First-principles data

- dangling bond of O3≡Si• type near the SiO$_{2}$/Si$_{0.75}$Ge$_{0.25}$(110) interface (Si$_{0.75}$Ge$_{0.25}$ strained to Si), 4.3 angstroms inside the SiO$_{2}$ (amorphous) from interface 2: HISS (remark: one site in one model; the same calculation in HSE06 missed its lab check) transition level above valence band of Si0.75Ge0.25 (+1/0) 0.79 eV